Within r²SCAN+D3(BJ), W_Nb (site 3 of 3) in 4H-NbSe2 (P-6m2) (1/12 substitution) is found to have a substitution energy of 1.23 eV.
Within r²SCAN, Y2Rh2Zn(100) surface (Immm) (10.2 Å thin film) (remark: doubtful) is found to have a density of states within about 0.2 eV of the Fermi level of 0.509 states/eV per atom.
Within N12, N_i[0] in Ga2Al3N5 (R3m) (periodic cell with 40 atoms) is found to have a net spin moment of the cell of 1 μB and a largest spin moment on one atom of 0.509 μB.
CsAlSe2 (C2/c) was studied in LDA, where its calculated band gap equals 2.45 eV.
Within GGA-PBEsol, K_Sr in Sr2RuZnO6 (C2/m) (1/8 substitution) is found to have a largest spin moment on one atom of 0.915 μB.
Within vdW-DF3-opt1, Cu2SiSe3(100) surface (Cmc21) (11.5 Å thin film) is found to have an electron affinity of 4.00 eV.
Zr4N4AtI3 (Fmm2) was studied in HSE06+D3, where its volume equals 24.9 Å³/atom.
Within HLE17, ε-GaSe is found to have a calculated widest gap near the Fermi level of 1.453 eV and a calculated gap between filled and empty levels of 1.453 eV. In experiments on it, the band gap is 1.97 eV (ε, single crystal, 300 K, indirect, extrapolated to zero pressure from high-pressure data, optical absorption).
Ir_Fe in Ba2RuFeO6 (Fm-3m) (1/4 substitution) was studied in GGA-PBEsol (remark: not the ground state; doubtful), where its density of states within about 0.4 eV of the Fermi level equals 0.461 states/eV per atom and its net spin moment of the cell equals 23.54 μB.
Within GGA-PBEsol, Mg3PtPd2 (P4/mmm) is found to have a bulk modulus of 116 GPa.
Within GGA-PBEsol, NiAgAl3(11-20) surface (R3m) (4.2 Å thin film) (remark: doubtful: this method may have relaxed the cell to another structure than the given one) is found to have a surface energy of 1.34 J/m2.
Within HLE16, a (100)-oriented film of Cd2HgTe3 (t_film ≈ 14 Å, surface ∥ parent {11-20}_hex, Se replacing the outermost Te) is found to have an ionization energy of 6.84 eV.
A neutral Cu vacancy (site 1 of 3) in Ti5Cu3Al2 (P3m1) (40-atom cell, from the pure elements) was studied in HSE (remark: doubtful: it includes the strain energy of another functional's geometry), where its defect formation energy equals 1.37 eV.
Within GGA-PBEsol, Mg4Pt4Zn3In (P-43m) (remark: doubtful) is found to have a density of states within about 0.4 eV of the Fermi level of 0.375 states/eV per atom and an energy of mixing from MgPtIn and MgPtZn in the F-43m structure of 20.20 meV/atom.
VPd2Zn(110) surface (P4/mmm) (5.8 Å thin film) was studied in SevenNet-l3i5 (machine-learned potential), where its surface energy equals 1.44 J/m2.
SrCaAg(110) surface (C2/m) (16.1 Å thin film) was studied in HSE, where its density of states within about 0.2 eV of the Fermi level equals 0.585 states/eV per atom.